Simulation summary

Calculations on Y on Hf's site next to interstitial H in HfO2 (Pca21) (charge +1, spin 1/2, about C1 symmetry, nucleus: O with 2 Hf at 2.10 to 2.15 Å, 1 O at 2.36 Å and 1 Y at 2.39 Å, with the most spin) with hybrid DFT (HSE06) (remark: the electron may be partly the host's own) yield a local p-channel spin population (PAW-sphere projection) of 0.532 electrons.
With hybrid DFT (HSE06), we obtain for a Sc atom occupying an Al lattice site adjacent to a vacant Al site in aluminum nitride (charge -1, spin 1, about Cs symmetry, nucleus: N with 2 Al at 1.79 Å and 1 Sc at 1.96 Å, 3.29 Å from the atom with the most spin) a local p-channel spin population (PAW-sphere projection) of 0.087 electrons.